Calculated properties

compound & symmetry & case & method & result \\
\hline
ordered Sn$_{0.5}$Si$_{0.5}$O$_{2}$ & Cmmm, No. 65 & on the lattice of GeSiO4 & DFT (PBEsol) & average electron effective mass 0.38 mₑ \\
TiTaNbCo$_{9}$ & Amm2, No. 38 & - & DFT (PBE) & largest single-site spin moment (m$_{max}$) 0.680 μ_B \\